{"formula": "CuNi2Co3", "sg": "P4/mmm", "xc": "MACE-MPA-0 (machine-learned potential)", "elastic tensor component C44 [GPa]": 131.4, "νH": 0.294, "polycrystalline longitudinal sound velocity [km/s]": 6.136, "isotropic aggregate VS [km/s]": 3.312, "elastic-constant Debye temperature TD [K]": 493.2}
{"formula": "Hf4 O2 Sn1 Zn1", "sg": "P-6m2", "xc": "SevenNet-l3i5 (machine-learned potential)", "elastic tensor component C44 [GPa]": 27.56, "νH": 0.372, "polycrystalline longitudinal sound velocity [km/s]": 3.862, "isotropic aggregate VS [km/s]": 1.744, "elastic-constant Debye temperature TD [K]": 229.5}
{"formula": "Ga1 Mg1 Zn1", "sg": "F-43m", "xc": "GAM", "elastic tensor component C44 [GPa]": 21.67, "ħω_p (directional average) [eV]": 7.178, "ρ × λ (directional average) [10⁻¹⁶ Ω m²]": 10.52, "νH": 0.313, "polycrystalline longitudinal sound velocity [km/s]": 3.734, "isotropic aggregate VS [km/s]": 1.948}
{"formula": "Be1 Se5 Zn4", "sg": "I-4", "xc": "MACE-MPA-0 (machine-learned potential)", "elastic tensor component C44 [GPa]": 40.51, "νH": 0.293, "polycrystalline longitudinal sound velocity [km/s]": 4.523, "isotropic aggregate VS [km/s]": 2.446, "elastic-constant Debye temperature TD [K]": 288.5}
{"formula": "Ag1 F2 H1", "sg": "P6_3/mmc", "xc": "PET-MAD-S 1.6 (machine-learned potential)", "elastic tensor component C44 [GPa]": 1.91, "νH": 0.466, "polycrystalline longitudinal sound velocity [km/s]": 3.385, "isotropic aggregate VS [km/s]": 0.856, "elastic-constant Debye temperature TD [K]": 121.1}
{"formula": "B2 C1 Te1", "sg": "I-42d", "xc": "PET-OMAD-S (machine-learned potential)", "elastic tensor component C44 [GPa]": 164.1, "νH": 0.189, "polycrystalline longitudinal sound velocity [km/s]": 7.837, "isotropic aggregate VS [km/s]": 4.851, "elastic-constant Debye temperature TD [K]": 708.2}
{"formula": "B4 Hf1 Y1", "sg": "P6/mmm", "case": "1 + 1 superlattice", "xc": "PET-OMAD-S (machine-learned potential)", "elastic tensor component C44 [GPa]": 179.5, "νH": 0.159, "polycrystalline longitudinal sound velocity [km/s]": 7.226, "isotropic aggregate VS [km/s]": 4.603, "elastic-constant Debye temperature TD [K]": 683.5}
{"formula": "Cd3 Mg2 Te6 Zn1", "sg": "P-4m2", "xc": "PET-MAD-S 1.6 (machine-learned potential)", "elastic tensor component C44 [GPa]": 19.44, "νH": 0.337, "polycrystalline longitudinal sound velocity [km/s]": 3.376, "isotropic aggregate VS [km/s]": 1.673, "elastic-constant Debye temperature TD [K]": 173.5}
{"formula": "Sb1 Sc2 Te1", "sg": "P-6m2", "xc": "PET-MAD-S 1.6 (machine-learned potential)", "elastic tensor component C44 [GPa]": 59.66, "νH": 0.246, "polycrystalline longitudinal sound velocity [km/s]": 4.722, "isotropic aggregate VS [km/s]": 2.741, "elastic-constant Debye temperature TD [K]": 305.9}
{"formula": "Ga1 Ir1 Sc1 Ti1", "sg": "P4mm", "xc": "MACE-MPA-0 (machine-learned potential)", "elastic tensor component C44 [GPa]": 52.60, "νH": 0.322, "polycrystalline longitudinal sound velocity [km/s]": 4.580, "isotropic aggregate VS [km/s]": 2.349, "elastic-constant Debye temperature TD [K]": 305.6}
{"formula": "P1 Rh1 Ru1", "sg": "F-43m", "xc": "SOGGA", "elastic tensor component C44 [GPa]": 45.71, "νH": 0.362, "polycrystalline longitudinal sound velocity [km/s]": 6.329, "isotropic aggregate VS [km/s]": 2.944, "elastic-constant Debye temperature TD [K]": 413.2}
{"formula": "F2 O1 Se1 Y2", "sg": "R-3m", "xc": "SevenNet-l3i5 (machine-learned potential)", "elastic tensor component C44 [GPa]": 45.16, "νH": 0.309, "polycrystalline longitudinal sound velocity [km/s]": 5.527, "isotropic aggregate VS [km/s]": 2.906, "elastic-constant Debye temperature TD [K]": 384.0}
{"formula": "MgSc2In", "sg": "Fm-3m", "xc": "r2SCAN", "elastic tensor component C44 [GPa]": 71.55, "νH": 0.271}
{"formula": "Ge1 Nb1 Ta1", "sg": "I4mm", "xc": "PET-OMat-S (machine-learned potential)", "elastic tensor component C44 [GPa]": 75.46, "νH": 0.296, "polycrystalline longitudinal sound velocity [km/s]": 5.053, "isotropic aggregate VS [km/s]": 2.722, "elastic-constant Debye temperature TD [K]": 349.4}
{"formula": "Al1 Ba1 Ga2 Hg1", "sg": "I-4m2", "xc": "PET-MAD-S 1.6 (machine-learned potential)", "elastic tensor component C44 [GPa]": 41.88, "νH": 0.234, "polycrystalline longitudinal sound velocity [km/s]": 3.588, "isotropic aggregate VS [km/s]": 2.115, "elastic-constant Debye temperature TD [K]": 242.7}
{"formula": "Al1 Ga1 Pb1 Se4", "sg": "P4/nbm", "xc": "MACE-MPA-0 (machine-learned potential)", "elastic tensor component C44 [GPa]": 17.01, "νH": 0.296, "polycrystalline longitudinal sound velocity [km/s]": 3.259, "isotropic aggregate VS [km/s]": 1.755, "elastic-constant Debye temperature TD [K]": 193.3}
{"formula": "Pd4AgGaP", "sg": "P4/mmm", "xc": "PET-OMat-S (machine-learned potential)", "elastic tensor component C44 [GPa]": 46.65, "νH": 0.345, "polycrystalline longitudinal sound velocity [km/s]": 4.654, "isotropic aggregate VS [km/s]": 2.263, "elastic-constant Debye temperature TD [K]": 303.4}
{"formula": "Au1 Pt1 Sc1 Zn1", "sg": "F-43m", "xc": "PBEsol", "elastic tensor component C44 [GPa]": 50.22, "ħω_p (directional average) [eV]": 6.745, "ρ × λ (directional average) [10⁻¹⁶ Ω m²]": 8.798, "νH": 0.424}
{"formula": "ordered In0.4Ga0.4Al0.2Sb", "sg": "R3m", "xc": "PET-OMAD-S (machine-learned potential)", "elastic tensor component C44 [GPa]": 20.16, "νH": 0.274, "Vickers hardness HV from an empirical formula [GPa]": 3.478, "polycrystalline longitudinal sound velocity [km/s]": 3.712, "isotropic aggregate VS [km/s]": 2.070, "elastic-constant Debye temperature TD [K]": 218.3}
{"formula": "Mg2Ru2P", "sg": "P4/mbm", "xc": "PET-OMat-S (machine-learned potential)", "elastic tensor component C44 [GPa]": 39.68, "νH": 0.323, "polycrystalline longitudinal sound velocity [km/s]": 5.804, "isotropic aggregate VS [km/s]": 2.966, "elastic-constant Debye temperature TD [K]": 392.7}
{"formula": "Cu2 La2 N1 Sb2", "sg": "I4/mmm", "xc": "PET-OMAD-S (machine-learned potential)", "elastic tensor component C44 [GPa]": 1.84, "νH": 0.408}
{"formula": "ordered CuZn2Ge0.5Si0.5", "sg": "P-6m2", "xc": "MACE-MPA-0 (machine-learned potential)", "elastic tensor component C44 [GPa]": 8.17, "νH": 0.436, "polycrystalline longitudinal sound velocity [km/s]": 4.007, "isotropic aggregate VS [km/s]": 1.352, "elastic-constant Debye temperature TD [K]": 185.0}
{"formula": "Sc3RuAl3Sn2", "sg": "P-62m", "xc": "MACE-MPA-0 (machine-learned potential)", "elastic tensor component C44 [GPa]": 60.59, "νH": 0.252, "polycrystalline longitudinal sound velocity [km/s]": 5.145, "isotropic aggregate VS [km/s]": 2.964, "elastic-constant Debye temperature TD [K]": 363.2}
{"formula": "Mg2Zn3S4Te", "sg": "R3m", "xc": "PBEsol", "elastic tensor component C44 [GPa]": 8.13, "νH": 0.370, "polycrystalline longitudinal sound velocity [km/s]": 4.730, "isotropic aggregate VS [km/s]": 2.149, "elastic-constant Debye temperature TD [K]": 256.6}
{"formula": "Ba1 Be1 H1 P1", "sg": "P3m1", "xc": "MACE-MPA-0 (machine-learned potential)", "elastic tensor component C44 [GPa]": 43.52, "νH": 0.218, "polycrystalline longitudinal sound velocity [km/s]": 4.790, "isotropic aggregate VS [km/s]": 2.876, "elastic-constant Debye temperature TD [K]": 362.0}
{"formula": "Al1 C2 Mo2 W1", "sg": "P6_3/mmc", "xc": "SevenNet-0 (machine-learned potential)", "elastic tensor component C44 [GPa]": 60.62, "νH": 0.380, "polycrystalline longitudinal sound velocity [km/s]": 4.790, "isotropic aggregate VS [km/s]": 2.105, "elastic-constant Debye temperature TD [K]": 306.1}
{"formula": "Cd1 O6 Sn2 Sr1", "sg": "R3", "xc": "MACE-MPA-0 (machine-learned potential)", "elastic tensor component C44 [GPa]": 58.65, "νH": 0.296, "polycrystalline longitudinal sound velocity [km/s]": 5.719, "isotropic aggregate VS [km/s]": 3.077, "elastic-constant Debye temperature TD [K]": 431.4}
{"formula": "Ba1 In1 Li1 Sb2", "sg": "I-4m2", "xc": "PBEsol", "elastic tensor component C44 [GPa]": 12.12, "νH": 0.305, "polycrystalline longitudinal sound velocity [km/s]": 3.235, "isotropic aggregate VS [km/s]": 1.715, "elastic-constant Debye temperature TD [K]": 185.5}
{"formula": "Al1 Mo1 Ni1", "sg": "P-6m2", "xc": "SevenNet-0 (machine-learned potential)", "elastic tensor component C44 [GPa]": 57.99, "νH": 0.359, "polycrystalline longitudinal sound velocity [km/s]": 6.443, "isotropic aggregate VS [km/s]": 3.021, "elastic-constant Debye temperature TD [K]": 422.1}
{"formula": "Sr1 Y1 Zn2", "sg": "Fm-3m", "xc": "LDA", "elastic tensor component C44 [GPa]": 34.97, "νH": 0.262, "polycrystalline longitudinal sound velocity [km/s]": 4.040, "isotropic aggregate VS [km/s]": 2.292, "elastic-constant Debye temperature TD [K]": 265.7}
{"formula": "Al1 O1 Zr6", "sg": "R-3", "xc": "MACE-MPA-0 (machine-learned potential)", "elastic tensor component C44 [GPa]": 28.58, "νH": 0.386, "polycrystalline longitudinal sound velocity [km/s]": 4.601, "isotropic aggregate VS [km/s]": 1.979, "elastic-constant Debye temperature TD [K]": 247.0}
{"formula": "Cu2 Fe1 Ga4", "sg": "I4/mmm", "xc": "HSE06", "elastic tensor component C44 [GPa]": 64.37, "νH": 0.278, "polycrystalline longitudinal sound velocity [km/s]": 5.040, "isotropic aggregate VS [km/s]": 2.794, "elastic-constant Debye temperature TD [K]": 383.5}